With r2SCAN+D4, we obtain for a two-dimensional crystal of indium monotelluride an electron affinity (EA) of 3.7 eV. With PBEsol, we obtain for a sheet of PtSe2 (on the lattice of PtS2) an electron affinity (EA) of 4.3 eV. Calculations on a two-dimensional crystal of ZnMgPI (uniaxial ΔL/L$_0$ = +3% along the in-plane direction orthogonal to a shortest lattice vector) with TPSS (remark: doubtful) yield an electron affinity (EA) of 2.2 eV. Calculations on a two-dimensional crystal of ordered GeS$_{1.5}$Se$_{0.5}$ (same cell size and shape as Sn$_2$S$_3$Se) with r2SCAN (remark: doubtful) yield an electron affinity (EA) of 6.2 eV. Calculations on a sheet of Bi2STe2 with r2SCAN (remark: doubtful) yield an electron affinity (EA) of 5.0 eV. With MS2, we obtain for a two-dimensional crystal of ordered ZrTe$_{0.5}$SSe$_{0.5}$ (same cell size and shape as Sn$_2$TeS$_2$Se) an electron affinity (EA) of 5.1 eV. With r2SCAN, we obtain for a two-dimensional crystal of tungsten ditelluride an electron affinity (EA) of 3.7 eV. With PBE, we obtain for a two-dimensional crystal of ordered SnSe$_{0.5}$S$_{0.5}$ an electron affinity (EA) of 3.2 eV.